Computed values

LaDyTi$_2$O$_5$S$_2$(110) surface (I4mm, No. 107) by r2SCAN -> surface formation energy 0.96 J/m²